DFT results

The point defect B_{i} in Si (charge 0, spin 1/2, about Cs symmetry, nucleus: Si with 4 Si at 2.32 to 2.35 Å, 6.67 Å from the atom with the most spin) was studied in DD-PBE0 on HSE06 geometries (remark: this charge is never the stable one), where its spin density integrated over the atom's Voronoi cell equals 0.020 electrons.